When PtAl2 in Fm-3m (0.2 at.% excess Pt) is calculated with PBEsol + transition-state theory with r²SCAN vibrations (remark: the same calculation in r2SCAN missed its lab check on diffusion in compounds; a lower path may exist), the local Arrhenius slope at 300 °C, as an activation energy, of the net-transport (not tracer) diffusivity of Pt is 2.52 eV, the log₁₀ of the Pt diffusivity for net mass transport (not the tracer diffusivity) in cm²/s at 100 °C is -37.2, the log₁₀ of the Pt diffusivity for net mass transport (not the tracer diffusivity) in cm²/s at 300 °C is -25.3 and the log₁₀ of the Pt diffusivity for net mass transport (not the tracer diffusivity) in cm²/s at 400 °C is -22.0.
When Pt2Si in I4/mmm (0.2 at.% Si-rich) is calculated with r²SCAN + transition-state theory with r²SCAN vibrations (remark: this method missed its lab check on diffusion in compounds; a lower path may exist), the Ea of Pt net-transport diffusivity (not tracer) at 300 °C, ∥ c is 1.09 eV, the log10 D_Pt (cm²/s) at 100 °C, ∥ c, net transport, not tracer is -19.7, the log10 D_Pt (cm²/s) at 300 °C, ∥ c, net transport, not tracer is -14.5, the log10 D_Pt (cm²/s) at 400 °C, ∥ c, net transport, not tracer is -13.1, the D0,c(Pt), net-transport diffusivity, not tracer is 1e-05 cm²/s and the activation volume for net-transport (non-tracer) diffusion of Pt along the c axis is 0.40 atomic volumes.